[PBE with independent particles and HSE06's gap] Ag2AsS4Tm (No. 3), gap: HSE06, wavelength: 589, thickness: 500: ion-clamped dielectric constant within the independent-particle approximation (IPA) = 9.66
[r2SCAN with independent particles and HSE06's gap] Ge3N4 (P31c): ion-clamped dielectric constant within the independent-particle approximation (IPA) = 4.37, Abbe number = 34.9, spread in the absorption edge across light polarizations = 0.61 eV, linear absorption coefficient at a wavelength of 589 nm = 0.00 per μm
[r2SCAN with independent particles and vdW-DF3-opt2's gap] SSeSnSr (No. 119): ion-clamped dielectric constant within the independent-particle approximation (IPA) = 13.11, spread in the absorption edge across light polarizations = 1.08 eV
[r2SCAN+D4 with independent particles and r2SCAN+D4's gap] ordered W0.5Mo0.5S2 (No. 187): ion-clamped dielectric constant within the independent-particle approximation (IPA) = 12.15, spread in the absorption edge across light polarizations = 0.66 eV
[r2SCAN+rVV10 with independent particles and HSE06's gap] NbOBr2 (niobium oxydibromide) (No. 5): ion-clamped dielectric constant within the independent-particle approximation (IPA) = 5.64, theoretical maximum solar cell efficiency for a film 500 nm thick = 12.2 %, linear absorption coefficient at a wavelength of 589 nm = 0.99 per μm
[r2SCAN+rVV10 with independent particles and HSE06's gap] cubic vacancy-ordered double perovskite rubidium hexaiodostannate(IV): ion-clamped dielectric constant within the independent-particle approximation (IPA) = 4.77, spread in the absorption edge across light polarizations = 0.00 eV, linear absorption coefficient at a wavelength of 589 nm = 7.69 per μm
[r2SCAN+rVV10 with independent particles and HSE06's gap] P2S3Zn (No. 2): ion-clamped dielectric constant within the independent-particle approximation (IPA) = 7.03, spread in the absorption edge across light polarizations = 1.34 eV, theoretical maximum solar cell efficiency for a film 500 nm thick = 27.9 %, linear absorption coefficient at a wavelength of 589 nm = 2.90 per μm
[r2SCAN+rVV10 with independent particles and HSE06's gap] BaBeS2 (I-4m2): ion-clamped dielectric constant within the independent-particle approximation (IPA) = 5.58, spread in the absorption edge across light polarizations = 0.63 eV, theoretical maximum solar cell efficiency for a film 500 nm thick = 15.2 %, linear absorption coefficient at a wavelength of 589 nm = 0.00 per μm
[r2SCAN+rVV10 with independent particles and HSE06's gap] Ba2S6Th (No. 137): ion-clamped dielectric constant within the independent-particle approximation (IPA) = 5.38, spread in the absorption edge across light polarizations = 0.32 eV, theoretical maximum solar cell efficiency for a film 500 nm thick = 6.7 %, linear absorption coefficient at a wavelength of 589 nm = 0.00 per μm
[r2SCAN with independent particles and HSE06's gap] As2P2S4 (No. 15): ion-clamped dielectric constant within the independent-particle approximation (IPA) = 5.76, Abbe number = 10.9, spread in the absorption edge across light polarizations = 0.18 eV, theoretical maximum solar cell efficiency for a film 500 nm thick = 4.7 %, linear absorption coefficient at a wavelength of 589 nm = 0.00 per μm
[r2SCAN+rVV10 with independent particles and r2SCAN+rVV10's gap] NaNbSe2 (No. 194): ion-clamped dielectric constant within the independent-particle approximation (IPA) = 12.23, spread in the absorption edge across light polarizations = 0.32 eV
[r2SCAN+rVV10 with independent particles and HSE06's gap] Br4InOTa (No. 5): ion-clamped dielectric constant within the independent-particle approximation (IPA) = 5.95, spread in the absorption edge across light polarizations = 0.49 eV, theoretical maximum solar cell efficiency for a film 500 nm thick = 16.9 %, linear absorption coefficient at a wavelength of 589 nm = 6.01 per μm